Within rev-vdW-DF2, the elementary step HCHO* → HCO* + H* on EtCp-covered Ru(0001) (1.9 EtCp nm⁻²) (1.59 nm² cell) (remark: this method missed its lab check on clean surfaces' barriers) is found to have an activation energy (Ea) relative to the adsorbed reactant state of 0.11 eV.